Calculated properties

r2SCAN+rVV10 run on F2 on fluorinated monoclinic HfO2(-111) with 18.3 F/nm², associative (non-dissociative) adsorption at 0.76 nm⁻² (remark: the surface is metastable, as it has a lower form; at best metastable, as a reacted form is lower in r2SCAN+rVV10) finished: deformation energy of the surface = 0.01 eV, deformation energy of the adsorbate = 0.00 eV, interaction energy of the deformed adsorbate and surface = -0.23 eV, nonlocal dispersion term of the adsorption energy = -0.12 eV, zero-point energy change on adsorption = 0.02 eV, highest harmonic wavenumber of the adsorbate = 1020 cm-1
r2SCAN+rVV10 run on (3-aminopropyl)triethoxysilane adsorbed on hydroxylated anatase TiO2(001), with 4.7 terminal OH per nm², associative (non-dissociative) adsorption at 0.78 nm⁻² (remark: the real surface's reconstruction is left out) finished: deformation energy of the surface = 0.58 eV, deformation energy of the adsorbate = 0.15 eV, interaction energy of the deformed adsorbate and surface = -2.59 eV, nonlocal dispersion term of the adsorption energy = -0.67 eV
r2SCAN+rVV10 run on hexafluorobutadiene adsorbed on TiN(111), with a full layer of O in the places of the next N, associative (non-dissociative) adsorption at 1.08 nm⁻² (remark: an idealized termination) finished: deformation energy of the surface = 0.00 eV, deformation energy of the adsorbate = 0.06 eV, interaction energy of the deformed adsorbate and surface = -0.62 eV, nonlocal dispersion term of the adsorption energy = -0.45 eV
r2SCAN+rVV10 run on N2 adsorption complex on an amorphous SiO2 surface carrying Si-CH3 groups (4.1 groups/nm²), associative (non-dissociative) adsorption at 0.69 nm⁻² (remark: one small patch, and a learned potential made the glass) finished: deformation energy of the surface = 0.00 eV, deformation energy of the adsorbate = 0.00 eV, interaction energy of the deformed adsorbate and surface = -0.18 eV, nonlocal dispersion term of the adsorption energy = -0.12 eV, zero-point energy change on adsorption = 0.01 eV, highest harmonic wavenumber of the adsorbate = 2426 cm-1